Simulation summary

| Crystal | Case | Functional | Remark | Result |
|---|---|---|---|---|
| monoclinic HfO$_2$($\bar{1}$11) hydroxylated to 2.3 OH/nm² at terminal sites and 2.3 OH/nm² at bridging sites | tricarbonyl(trimethylenemethane)ruthenium adsorbed on a full inhibitor layer of (dimethylamino)trimethylsilane (bound by SiMe3(NMe2) + H* → SiC3H9* + C2H7N; 3.1 per nm²), supercell area of 1.31 nm² | r2SCAN+rVV10 | not checked against measurements | molecular adsorption energy (negative if bound) -0.44 eV |
| bare tungsten(110) | reaction Hf(NMe2)4 → C8H23HfN4* + H* (by C-H scission; Hf(NMe2)4 = tetrakis(dimethylamido)hafnium) at a full inhibitor layer of phenol (bound by phenol → C6H5O* + ½ H2; 2.7 per nm²), surface cell area 1.48 nm², p = 10 Pa | transition-state theory on r2SCAN+rVV10 | not checked against measurements; a product has no bond to the surface, and might desorb; with estimated vibrations | log10 of the reverse rate constant in s⁻¹ (250 °C) 11.2 |
| bare TiN(100) | reaction [C3H4F3S]* + MoCl5 → Cl* + [C3H4F3S]MoCl4 at a full inhibitor layer of CF3C2H4SH (bound by CF3C2H4SH → C3H4SF3* + ½ H2; 5.6 per nm²), less one molecule per cell,, 1.78 nm² cell, gas at 10 Pa | transition-state theory on r2SCAN+rVV10 | not checked against measurements; from a constrained structure, not a true saddle; the top may be a constrained point on the way into the layer; with estimated vibrations | log10 of the reaction probability per collision (400 °C) -10.3 |
| (OH + H)/Si(100)-(2×1) (1 OH and 1 H per dimer, all OH on the same side of the row) | reaction Si-H* + RuCp2 → Si-Ru(C5H5)* + CpH (with further changes of bonds; RuCp2 = bis(cyclopentadienyl)ruthenium), surface cell area 1.18 nm², p = 10 Pa | transition-state theory on r2SCAN+rVV10 | this method missed its lab check on sticking probabilities; other bonds change too | log10 of the net rate per site in s⁻¹, ignoring competing reactions (150 °C) -18.2; log10 of the net rate per site in s⁻¹, ignoring competing reactions (250 °C) -14.5; log10 of the net rate per site in s⁻¹, ignoring competing reactions (350 °C) -12.0; log10 of the net rate per site in s⁻¹, ignoring competing reactions (450 °C) -10.2 |
| amorphous Si$_3$N$_4$, surface groups: 4.3 NH$_2$/nm² + 4.3 NH/nm² | reaction [C2H4S2]H* + Hf(NMe2)4 → [C2H4S2]Hf(NMe2)3* + HNMe2 (Hf(NMe2)4 = tetrakis(dimethylamido)hafnium) at a full inhibitor layer of 1,2-ethanedithiol (bound by ethanedithiol + NH2* → C2H5S2* + NH3; 3.4 per nm²), less one molecule per cell,, supercell area of 1.16 nm² | r2SCAN+rVV10 | one patch of a glass that a learned potential made; the reference layer relaxed to a lower form; the slab has a lower form | Bader charge of the reacting S atom at the transition state -0.39 e; Bader charge of the reacting H atom at the transition state 0.23 e; Bader charge of the reacting Hf atom at the transition state 2.43 e; Bader charge of the reacting N atom at the transition state -1.23 e |
| non-crystalline Ta$_2$O$_5$ (OH coverage 4.7 nm⁻²) carrying the O-Ru(dmpd)* fragment of O-H* + Ru(dmpd)2 → O-Ru(dmpd)* + Hdmpd | reaction Ru(dmpd)* + H2 → RuH(dmpd)* + H* (with that H on an atom that held the fragment), supercell area of 1.27 nm² | r2SCAN+rVV10 | an unconfirmed saddle; one patch of a glass that a learned potential made; the precursor's own reaction is doubtful; the slab has a lower form | H-O distance at the transition state (a bond that the reaction forms) 1.09 Å; Ru-H distance at the transition state (a bond that the reaction forms) 1.72 Å; H-H distance at the transition state (a bond that the reaction breaks) 1.28 Å; lower bound on the transition state's imaginary frequency 155 cm-1 |
| bare ruthenium(0001) | reaction Ru(tmm)(CO)3 → C7H5O3Ru* + H* (by C-H scission; Ru(tmm)(CO)3 = tricarbonyl(trimethylenemethane)ruthenium) at a full inhibitor layer of butanoic acid (bound by nPrCOOH → C4H7O2* + ½ H2; 6.3 per nm²), less one molecule per cell,, supercell area of 1.57 nm² | r2SCAN+rVV10 | not checked against measurements; the inhibitors move aside, over an unknown barrier | reaction energy (from the separated reactants to the adsorbed products) 0.64 eV |
| wurtzite CoO(0001) with 5.7 bridging OH per nm² (a model of cobalt's native oxide) | reaction [C6H6N]* + Ru(tmm)(CO)3 → [C6H6N]Ru(tmm)(CO)2* + CO (Ru(tmm)(CO)3 = tricarbonyl(trimethylenemethane)ruthenium) at a full inhibitor layer of aniline (bound by aniline + OH* → C6H6N* + H2O; 3.6 per nm²), less one molecule per cell,, 1.40 nm² cell | r2SCAN+rVV10 | not checked against measurements; a higher saddle may lie on the way; from a constrained structure, not a true saddle; the constraint may raise the top | transition-state energy (relative to the separated reactants) 2.91 eV; activation barrier (from the adsorbed state) 3.60 eV |
| bare copper(111) | reaction C6H9* + H2O → BuCCH + OH* at a full inhibitor layer of 1-hexyne (bound by BuCCH → C6H9* + ½ H2; 6.1 per nm²), surface cell area 1.48 nm², p = 10 Pa | transition-state theory on rev-vdW-DF2//r2SCAN+rVV10 | r2SCAN+rVV10 missed its lab check on layers' densities and losses; includes a rearrangement of the surface | Arrhenius activation energy of the reaction from the adsorbed state (250 °C) 0.64 eV; log10 of the rate constant of the reaction from the adsorbed state in s⁻¹ (250 °C) 4.7 |
| amorphous Al$_2$O$_3$ with 7.2 OH/nm² | reaction Si2H6 → SiH2(SiH3)* + H* (with one of the surface's OH pulled off it and onto the Si, so that the unit has no bond to the surface), supercell area of 1.11 nm² | HSE06-D3(BJ)//r2SCAN+rVV10 | not checked against measurements; a product has no bond to the surface, and might desorb; one patch of a glass that a learned potential made; the slab has a lower form | reaction energy (from the separated reactants to the adsorbed products) -0.30 eV |
| amorphous MoO$_3$ with 4.1 × 10¹⁴ OH/cm² (model of Mo native oxide) | reaction Ru(tmm)(CO)3 → Ru(tmm)(CO)2* + CO (Ru(tmm)(CO)3 = tricarbonyl(trimethylenemethane)ruthenium) at a full inhibitor layer of 3-hexyne (bound by hexyne + H* → C6H11*; 2.7 per nm²), surface cell area 1.46 nm², p = 10 Pa | transition-state theory on r2SCAN+rVV10 | not checked against measurements; an unconfirmed saddle; one patch of a glass that a learned potential made; with estimated vibrations | log10 of the prefactor of the reaction from the adsorbed state in s⁻¹ (250 °C) 14.0; log10 of the reverse rate constant in s⁻¹ (250 °C) 9.7 |
| a-SiO$_2$ with a Si-CH$_3$ coverage of 4.1 nm⁻² | (1-ethyl-1,4-cyclohexadiene)(ethylbenzene)ruthenium adsorbed, supercell area of 1.45 nm² | transition-state theory on r2SCAN+rVV10 | not checked against measurements; one patch of a glass that a learned potential made; the slab may have a lower form | Arrhenius activation energy of molecular desorption (250 °C) 0.61 eV; log10 of the prefactor of molecular desorption in s⁻¹ (250 °C) 18.3; log10 of the rate constant of molecular desorption in s⁻¹ (150 °C) 11.0; log10 of the rate constant of molecular desorption in s⁻¹ (250 °C) 12.4 |
| uncovered t-W$_2$N(001), β-Mo$_2$N prototype | reaction Hf(NMe2)4 → Hf(NMe2)3* + NMe2* (Hf(NMe2)4 = tetrakis(dimethylamido)hafnium), surface cell area 1.46 nm², p = 10 Pa | transition-state theory on r2SCAN+rVV10 | this method missed its lab check on sticking probabilities; the product can fall back, so it assumes a further step that takes 1 s; the saddle may be that of another motion; the slab has a lower form; with estimated vibrations | log10 of the net rate per site in s⁻¹, ignoring competing reactions (150 °C) -1.6; log10 of the net rate per site in s⁻¹, ignoring competing reactions (250 °C) -1.4; log10 of the net rate per site in s⁻¹, ignoring competing reactions (350 °C) -1.2; log10 of the net rate per site in s⁻¹, ignoring competing reactions (450 °C) -1.0 |
| bare TiSi$_2$(001) in the C54 phase | reaction Ru(PhEt)(Et-chd) → Ru(PhEt)* + Et-chd* (with further changes of bonds; Ru(PhEt)(Et-chd) = (1-ethyl-1,4-cyclohexadiene)(ethylbenzene)ruthenium), supercell area of 1.57 nm² | r2SCAN+rVV10 | not checked against measurements; other bonds change too; the slab has a lower form | reaction energy (from the separated reactants to the adsorbed products) -3.45 eV |
| germanium (100) surface, 2×1 dimer reconstruction, with one hydrogen atom on each dimer atom | reaction B2H6 → B2H5* + H* (with further changes of bonds), surface cell area 1.28 nm², p = 10 Pa | transition-state theory on rev-vdW-DF2//r2SCAN+rVV10 | this method missed its lab check on sticking probabilities; a lower path may exist; with estimated vibrations | log10 of the rate constant of the reaction from the adsorbed state in s⁻¹ (250 °C) -13.4 |
| hydroxylated ($\bar{1}$11) surface of monoclinic ZrO$_2$, with 4.5 bridging OH groups per nm² | reaction O-H* + MoO2Cl2 → O-MoO2Cl* + HCl at a full inhibitor layer of (dimethylamino)trimethylsilane (bound by SiMe3(NMe2) + H* → SiC3H9* + C2H7N; 3.0 per nm²), surface cell area 1.33 nm², p = 10 Pa | transition-state theory on ωB97M-V//r2SCAN+rVV10 | not checked against measurements; from a constrained structure, not a true saddle; the top may be a constrained point on the way into the layer; with estimated vibrations | log10 of the net rate per site in s⁻¹, ignoring competing reactions (250 °C) -10.5; log10 of the net rate per site in s⁻¹, ignoring competing reactions (400 °C) -8.5; log10 of the net rate per site in s⁻¹, ignoring competing reactions (550 °C) -7.2 |
| distorted cubic TaN(100), bare | reaction [C2H3O2]* + Ta(NMe2)5 → NMe2* + [C2H3O2]Ta(NMe2)4* (Ta(NMe2)5 = pentakis(dimethylamido)tantalum) at a full inhibitor layer of acetic acid (bound by AcOH → C2H3O2* + ½ H2; 5.2 per nm²), surface cell area 1.54 nm², p = 10 Pa | transition-state theory on optB88-vdW//r2SCAN+rVV10 | not checked against measurements; a structure isn't fully relaxed; from a constrained structure, not a true saddle; its electronic state is in doubt; the final products' energy is unknown; the ideal slab's distortion is peculiar to this cell; with estimated vibrations | log10 of the net rate per site in s⁻¹, ignoring competing reactions (150 °C) -44.4; log10 of the net rate per site in s⁻¹, ignoring competing reactions (250 °C) -37.0; log10 of the net rate per site in s⁻¹, ignoring competing reactions (350 °C) -31.9 |
| disordered RuO2 layer on Ru(0001), with 3.8 OH per nm² (a model of ruthenium's native oxide), carrying the product of MoCl5 → MoCl4* + Cl* | H2 adsorbed, 1.57 nm² cell | RPBE//r2SCAN+rVV10 | not checked against measurements; a structure isn't fully relaxed; its electronic state is in doubt; one patch of a glass that a learned potential made; the precursor's own reaction is doubtful | molecular adsorption energy (negative if bound) 0.03 eV |
| bare Mo(110) | reaction C3H9Si* + H2 → C3H10Si + H* at a full inhibitor layer of (diethylamino)trimethylsilane (bound by SiMe3(NEt2) → C4H10N* + SiC3H9*; 1.3 per nm²), 1.54 nm² cell | rev-vdW-DF2//r2SCAN+rVV10 | r2SCAN+rVV10 missed its lab check on layers' densities and losses | reaction energy (from the separated reactants to the separated products) 0.55 eV |
| hydroxylated hexagonal La2O3(0001), with 10.0 OH per nm² | reaction HfCl4 → HfCl3* + Cl* at a full inhibitor layer of butanethiol (bound by BuSH + OH* → C4H9S* + H2O; 5.8 per nm²), 1.20 nm² cell, gas at 10 Pa | transition-state theory on ωB97M-V//r2SCAN+rVV10 | not checked against measurements; an unconfirmed saddle; includes a rearrangement of the surface; other bonds change too; the inhibitors move aside, over an unknown barrier; the product can fall back, so it assumes a further step that takes 1 s; the slab has a lower form; the surface has many forms, and lower ones may exist; with estimated vibrations | log10 of the net rate per site in s⁻¹, ignoring competing reactions (150 °C) -25.6; log10 of the net rate per site in s⁻¹, ignoring competing reactions (250 °C) -23.4; log10 of the net rate per site in s⁻¹, ignoring competing reactions (350 °C) -21.9 |
| bare Mo(110) versus α-cristobalite SiO2(101) with 4.9 Si-H per nm² | initial uptake of bis(ethylbenzene)molybdenum with no inhibitor, precursor pressure at the surface 10 Pa | transition-state theory on r2SCAN+rVV10 (no better than guessing on published processes) | this method missed its lab check on sticking probabilities; first steps on ideal surfaces, not a film's selectivity; the limits are for a further step that takes 1 s or no time; this approach missed its lab check on selectivity; uptake on H-terminated cristobalite is rough; uptake on Mo(110) may be too high | lower limit of log10 of the uptake rate on Mo(110) over that on H-terminated cristobalite (150 °C) 19.5; lower limit of log10 of the uptake rate on Mo(110) over that on H-terminated cristobalite (250 °C) 16.6; lower limit of log10 of the uptake rate on Mo(110) over that on H-terminated cristobalite (350 °C) 14.5; upper limit of log10 of the uptake rate on Mo(110) over that on H-terminated cristobalite (150 °C) 27.2; upper limit of log10 of the uptake rate on Mo(110) over that on H-terminated cristobalite (250 °C) 23.7; upper limit of log10 of the uptake rate on Mo(110) over that on H-terminated cristobalite (350 °C) 20.6 |